formula	space group	system	functional	ionization potential [eV]
Tl2Cu2GeTe4 (110) surface	No. 42	slab thickness = 12.4 Å	HSE	5.45